DFT results

Ag₃NiCl₈ (space group R3̄, No. 148) / r2SCAN+U / total magnetic moment per atom 0.00 μ_B/atom
BiSeI (space group Pnma) / r2SCAN+D3 / ρ 6.91 g cm⁻³ / decomposition energy (negative if stable) -15 meV atom⁻¹; vs experimental value: density = 7.16 g/cm³ (298 K, X-ray)